DFT results

PET-OMat-S (machine-learned potential) predicts that the MgIn₂(0 1 0) surface (C2/m, monoclinic) (6.5 Å film) has a surface energy per unit area of 0.47 J/m².